Calculations on Ir₄VY₂Ge₃ in P4̄m2, #115 with r2SCAN meta-GGA yield a sizes of spin moments (with spin-orbit coupling, V) of 0.97 μB. Calculations on MnZr₆Sb₂ in P6̄2m, #189 with r2SCAN meta-GGA yield a sizes of spin moments (with spin-orbit coupling, Mn) of 2.95 μB. Calculations on CoSbF5 in C2/c with r2SCAN+U yield a sizes of spin moments (with spin-orbit coupling, Co) of 2.61 μB. Calculations on Na2MnScTe4 in P2/m with r2SCAN+rVV10 yield a sizes of spin moments (with spin-orbit coupling, Mn) of 4.20 μB and a net spin moment (with spin-orbit coupling) of 4.10 μB per formula unit.